YRhGe [#62] | r2SCAN | cell parameter a: 6.925 Å | length of lattice vector b: 4.293 Å | c: 7.554 Å
karrooite (MgTi2O5) [#63], Ir-on-Mg substitution (Ir_Mg), 1 in every 6 substituted | PBEsol | cell parameter a: 3.770 Å | length of lattice vector b: 9.635 Å | c: 9.995 Å | doped-site bond distance d_avg, averaged over the 6 nearest neighbours: 2.042 Å | per-atom volume change ΔV/V_0: 0.445 %
ordered W0.25Mo0.75S0.5Se1.5 [#25], Fe-on-Mo substitution (Fe_Mo) (site 2 of 3), 1 in every 6 substituted | r²SCAN+rVV10 | cell parameter a: 3.264 Å | length of lattice vector b: 12.90 Å | c: 5.691 Å | doped-site bond distance d_avg, averaged over the 6 nearest neighbours: 2.445 Å | per-atom volume change ΔV/V_0: -0.312 %
Mg2AgInSe4 [#8], Cu-on-Ag substitution (Cu_Ag), 1 in every 4 substituted | r2SCAN | cell parameter a: 15.47 Å | length of lattice vector b: 4.243 Å | c: 7.340 Å | doped-site bond distance d_avg, averaged over the 4 nearest neighbours: 2.451 Å | per-atom volume change ΔV/V_0: -1.628 %
LaLuCu2O2Se2 [#99] | r2SCAN | cell parameter a: 3.933 Å | c: 8.773 Å
In7AlP4As4 [Pm] | r2SCAN | cell parameter a: 7.283 Å | length of lattice vector b: 4.206 Å | c: 13.97 Å | lattice angle β of the conventional cell: 100.0 deg
PtCuAl4 [#12] | r2SCAN | cell parameter a: 13.66 Å | length of lattice vector b: 4.102 Å | c: 7.170 Å | crystal density: 6.151 g cm⁻³ | average distance from each atom to its closest neighbor: 2.509 Å | lattice angle β of the conventional cell: 99.86 deg
Ni6BSn2 [Fm-3m] | r2SCAN | cell parameter a: 7.550 Å
PdFeCl4 [#82] | r2SCAN | cell parameter a: 6.971 Å | c: 6.410 Å
V2Pt3Se5Te5 [#8] | r²SCAN+D3(BJ) | cell parameter a: 13.31 Å | length of lattice vector b: 3.802 Å | c: 13.76 Å | crystal density: 8.237 g cm⁻³ | average distance from each atom to its closest neighbor: 2.526 Å | lattice angle β of the conventional cell: 95.28 deg
InBi [#129], Lu-on-In substitution (Lu_In), doped with 25% lutetium | PBEsol | cell parameter a: 5.087 Å | c: 4.309 Å | doped-site bond distance d_avg, averaged over the 12 nearest neighbours: 3.430 Å | per-atom volume change ΔV/V_0: -4.497 %
KAgSiF6 [#149], Ca-on-Ag substitution (Ca_Ag), 1 in every 6 substituted | r2SCAN | cell parameter a: 5.772 Å | c: 4.978 Å | doped-site bond distance d_avg, averaged over the 6 nearest neighbours: 2.251 Å | per-atom volume change ΔV/V_0: 0.724 %